DFT results

Compound; System; Functional; Remark; Peak cross-section of the O K-edge absorption (1st of 3 peaks) [Mb]; Peak cross-section of the O K-edge absorption (2nd of 3 peaks) [Mb]; Peak cross-section of the O K-edge absorption (3rd of 3 peaks) [Mb]
amorphous InGaZnO4 (a-InGaZnO4); "O atom (neighbours Zn at 1.97 Å (which has 4 O), Zn at 1.98 Å (4 O), In at 2.09 Å (5 O), Zn at 2.27 Å (4 O); 2.37 Å from the defect) at an O vacancy (charge 0; the missing O was bonded to 1 In and 3 Zn; nearest metals Zn at 1.7 Å, Zn at 1.9 Å, In at 2.0 Å, Zn at 2.5 Å and Ga at 3.5 Å), broadening width 1 eV, energies corrected to reproduce the experimental peak in ZnO"; r²SCAN with a full core hole; "not checked against measurements; a learned potential made the glass; it may ionize in a larger cell"; 0.92; 0.92; 0.37